Computed values

With DD-r2SCAN, we obtain for Si on C's site in 3C-SiC (F-43m) (net spin 1 μB at charge +1 and 0 μB at charge 0) (remark: such values missed their lab check) a FWHM at 0 K of the luminescence from electron capture by a centre of charge +1 of 0.43 eV. With HISS, we obtain for a complex of a substitutional Ga impurity at the Al site and an O vacancy in corundum (Al₂O₃) (total magnetic moment 0 μB for q = +2 and 1 μB for q = +1, metastable configuration at q = +1) (remark: one charge is never the lowest (negative U); such values missed their lab check) a FWHM at 0 K of the luminescence from electron capture by a centre of charge +2 of 0.75 eV and a PL FWHM (0 K, hole capture, initial charge +1) of 0.76 eV. Calculations on Tc on Ti's site in rutile TiO2 (P42/mnm) (net spin 3 μB at charge 0 and 2 μB at charge -1) with HISS (remark: a lower electronic state was found; depends on the cell's size; the host also self-traps holes; such values missed their lab check) yield a PL FWHM (0 K, hole capture, initial charge -1) of 0.57 eV. Calculations on a complex of a substitutional N impurity at the O site and an O vacancy in baddeleyite-type HfO₂ (O sites: CN = 4 to Hf, d_avg = 2.20 Å, and CN = 3 to Hf, d_avg = 2.08 Å, M = 1 μB (q = 0), 0 μB (q = -1), metastable at q = -1) with HISS (remark: the host also self-traps holes; such values missed their lab check) yield a PL FWHM (0 K, hole capture, initial charge -1) of 0.50 eV. With HISS, we obtain for a complex of a substitutional Ca impurity at the Al site and an Al vacancy in 2H-AlN (spin-polarized, total moment 2 μB at charge state +2 and 1 μB at charge state +1) (remark: the same atoms are lower as another defect; such values missed their lab check) a FWHM at 0 K of the luminescence from electron capture by a centre of charge +2 of 0.56 eV. Calculations on Zn on Si's site next to interstitial Si in diamond cubic Si (Fd-3m) (net spin 1 μB at charge +1 and 0 μB at charge 0) with DD-r2SCAN (remark: it has rearranged away from the named sites; such values missed their lab check) yield a FWHM at 0 K of the luminescence from electron capture by a centre of charge +1 of 0.04 eV and a PL FWHM (0 K, hole capture, initial charge 0) of 0.05 eV. With HISS, we obtain for Y at a substitutional site in C (Fd3̄m) (spin-polarized, total moment 1 μB at charge state +2 and 0 μB at charge state +1) (remark: may be a broken-symmetry spin state; the spin is unsure; such values missed their lab check) a FWHM at 0 K of the luminescence from electron capture by a centre of charge +2 of 0.15 eV. With HSE06 hybrid DFT, we obtain for Au on Zr's site in monoclinic ZrO2 (P21/c) (net spin 1 μB at charge -4 and 0 μB at charge -5) (remark: it has rearranged away from the named sites; one charge is never the lowest (negative U); an unsure charge correction; the host also self-traps holes; such values missed their lab check) a PL FWHM (0 K, hole capture, initial charge -5) of 0.45 eV. Calculations on a complex of a Ga vacancy and a F interstitial in wurtzite GaN (P6₃mc) (spin-polarized, total moment 2 μB at charge state 0 and 1 μB at charge state -1) with HSE06 hybrid DFT (remark: the same atoms are lower as another defect; the spin is unsure; such values missed their lab check) yield a PL FWHM (0 K, hole capture, initial charge -1) of 0.32 eV. With r2SCAN meta-GGA, we obtain for a substitutional F impurity at the O site in C-type Y₂O₃ (spin-polarized, total moment 0 μB at charge state +1 and 1 μB at charge state 0) (remark: the host also self-traps holes; such values missed their lab check) a PL FWHM (0 K, hole capture, initial charge 0) of 0.55 eV. With HISS, we obtain for a complex of a substitutional C impurity at the O site and an O vacancy in α-quartz SiO₂ (P3₂21) (spin-polarized, total moment 0 μB at charge state +2 and 1 μB at charge state +1) (remark: an unsure charge correction; such values missed their lab check) a FWHM at 0 K of the luminescence from electron capture by a centre of charge +2 of 0.69 eV. Calculations on a complex of a substitutional Si impurity at the As site and an As vacancy in zinc-blende GaAs (F4̄3m) (spin-polarized, total moment 0 μB at charge state 0 and 1 μB at charge state -1) with HISS (remark: one charge is never the lowest (negative U); such values missed their lab check) yield a PL FWHM (0 K, hole capture, initial charge -1) of 0.16 eV. Calculations on a complex of an O vacancy and a H interstitial in ordered Hf₀.₅Zr₀.₅O₂ (Pc) (2Hf+2Zr-coordinated O site (mean 2.19 Å), net spin polarization 1 μB in the 0 charge state and 0 μB in the -1 charge state, 0 state taken in its metastable configuration) with HSE06 hybrid DFT (remark: one charge is never the lowest (negative U); one vibration describes it poorly; the host also self-traps holes; such values missed their lab check) yield a PL FWHM (0 K, hole capture, initial charge -1) of 0.51 eV. Calculations on a complex of a substitutional Ge impurity at the Si site and a substitutional Hf impurity at the Si site in beta-Si₃N₄ (total magnetic moment 1 μB for q = -1 and 0 μB for q = -2, metastable configuration at q = -2) with DD-r2SCAN (remark: one charge is never the lowest (negative U); such values missed their lab check) yield a PL FWHM (0 K, hole capture, initial charge -2) of 0.77 eV.